Computed values

* tetragonal Ga2SbP3 (I-4m2), fixed Ga2AlP3 cell: PBEsol mean distance to the closest neighbouring atom 2.319 angstrom, avg. NN distance at the Sb site (4 neighbors) 2.557 angstrom
* trigonal SrMg2Bi2 (P-3m1), fixed CaMg2Bi2 cell: PBEsol mean distance to the closest neighbouring atom 2.976 angstrom, avg. NN distance at the Sr site (6 neighbors) 3.313 angstrom
* rhombohedral KYTe2 (R-3m), fixed KLaTe2 cell: PBEsol mean distance to the closest neighbouring atom 3.253 angstrom, avg. NN distance at the Y site (6 neighbors) 3.137 angstrom
* trigonal Ni2Ga3 (P-3m1), +2% equibiaxial strain in (0001), other strain components zero: PBEsol mean distance to the closest neighbouring atom 2.433 angstrom, minimum first-shell distance around Ga 2.428 angstrom, largest Ga–ligand distance in the first coordination shell 2.937 angstrom
* Al2S3 (Cc): PBEsol (remark: doubtful) mean distance to the closest neighbouring atom 2.226 angstrom, lattice parameter a 11.16 angstrom, b-axis lattice constant 6.405 angstrom, length of lattice vector c 6.975 angstrom, avg. NN distance at the Al site (4 neighbors) 2.270 angstrom
* LiTlO2 (I41/amd), on the lattice of LiScO2: r2SCAN mean distance to the closest neighbouring atom 2.097 angstrom, avg. NN distance at the Tl site (6 neighbors) 2.199 angstrom
* cubic AgCuSn (F-43m), fixed AgCuAl cell: PBEsol mean distance to the closest neighbouring atom 2.525 angstrom, avg. NN distance at the Sn site (4 neighbors) 2.525 angstrom
* ZrHf3C4 (Pmmm), on the lattice of ZrTa3C4: r2SCAN mean distance to the closest neighbouring atom 2.255 angstrom, avg. NN distance at the Hf site (6 neighbors) 2.258 angstrom
* hexagonal sodium indate (P63/mmc), fixed CuInO2 cell: r2SCAN mean distance to the closest neighbouring atom 1.985 angstrom, avg. NN distance at the Na site (2 neighbors) 1.933 angstrom
* tetragonal titanium hydride (I4/mmm), fixed HfH2 cell: PBEsol mean distance to the closest neighbouring atom 2.028 angstrom, avg. NN distance at the Ti site (8 neighbors) 2.028 angstrom
* gray tin (tin), +2.4% equibiaxial strain in (111), other strain components zero: PBEsol mean distance to the closest neighbouring atom 2.866 angstrom, minimum first-shell distance around Sn 2.866 angstrom, largest Sn–ligand distance in the first coordination shell 2.882 angstrom
* tetragonal LaRh2B2C (I4/mmm), fixed LaNi2B2C cell: PBEsol mean distance to the closest neighbouring atom 1.873 angstrom, avg. NN distance at the Rh site (4 neighbors) 2.112 angstrom
* orthorhombic tantalum trialuminide (Cmmm), fixed TaW3 cell: PBEsol mean distance to the closest neighbouring atom 2.735 angstrom, avg. NN distance at the Al site (8 neighbors) 2.761 angstrom
* epsilon-Ti2N (P42/mnm), +2.4% uniaxial strain along [110], other dimensions held: PBEsol mean distance to the closest neighbouring atom 2.064 angstrom, minimum first-shell distance around N 2.054 angstrom, largest N–ligand distance in the first coordination shell 2.111 angstrom
* hexagonal nickel antimonide (P63/mmc), fixed NiAs cell: PBEsol mean distance to the closest neighbouring atom 2.418 angstrom, avg. NN distance at the Sb site (6 neighbors) 2.418 angstrom
* CaAl2Si2 (P-3m1), on the lattice of SrAl2Si2: PBEsol mean distance to the closest neighbouring atom 2.644 angstrom, avg. NN distance at the Ca site (6 neighbors) 3.105 angstrom
* CaPd2 (Fd-3m), on the lattice of CaAl2: PBEsol mean distance to the closest neighbouring atom 2.970 angstrom, avg. NN distance at the Pd site (6 neighbors) 2.808 angstrom
* molybdenum, +3% [110]/[001] shear strain: PBEsol mean distance to the closest neighbouring atom 2.671 angstrom, minimum first-shell distance around Mo 2.671 angstrom, largest Mo–ligand distance in the first coordination shell 2.748 angstrom
* tetragonal Sn2GeSi (P-4m2), +3.6% equibiaxial strain in (001), other strain components zero: r2SCAN mean distance to the closest neighbouring atom 2.684 angstrom, minimum first-shell distance around Si 2.677 angstrom, largest Si–ligand distance in the first coordination shell 2.677 angstrom
* cubic cesium silver indium bromide, fixed Cs2AgBiBr6 cell: r2SCAN mean distance to the closest neighbouring atom 3.012 angstrom, avg. NN distance at the In site (6 neighbors) 2.738 angstrom
* rhombohedral silver bismuth sulfide (R-3m), fixed KBiS2 cell: PBEsol mean distance to the closest neighbouring atom 2.957 angstrom, avg. NN distance at the Ag site (6 neighbors) 3.065 angstrom
* rutile germanium dioxide (P42/mnm), -3.6% equibiaxial strain in (001), other strain components zero: PBEsol mean distance to the closest neighbouring atom 1.838 angstrom, minimum first-shell distance around Ge 1.838 angstrom, largest Ge–ligand distance in the first coordination shell 1.865 angstrom
* tetragonal TiCd (P4/nmm), +3% equibiaxial strain in (001), other strain components zero: PBEsol mean distance to the closest neighbouring atom 2.894 angstrom, minimum first-shell distance around Cd 2.950 angstrom, largest Cd–ligand distance in the first coordination shell 3.160 angstrom
* aluminum arsenide, fixed GaAs cell: PBEsol mean distance to the closest neighbouring atom 2.464 angstrom, avg. NN distance at the Al site (4 neighbors) 2.464 angstrom